## Au5Zn2Al2 [C2/m], (001) surface, 5.2 Å film
DFT (r2SCAN) results
surface energy: 0.63 J/m²